Simulation summary

Formula; Space group; System; Method; Remark; Result
Li2Be2PSb; P4mm; -; HSEsol; -; calculated band-gap energy 1.10 eV
Cu2ZnGeTe4; I-4; -; vdW-DF3-opt2; -; volume per atom 27.4 Å3/atom
PdS2Cl6; P-1; at 3 GPa; r2SCAN+D3(BJ); doubtful: it relaxed to a cell whose proportions differ from the given one's by over 8%; volume per atom 21.9 Å3/atom
half-Heusler LiZnAs; -; -; GGA-PBEsol; -; "lattice thermal conductivity (κxx + κyy + κzz)/3 at room temperature 6.778 W/(m·K); average κL at room temperature (isotopically pure) 6.948 W/(m·K)"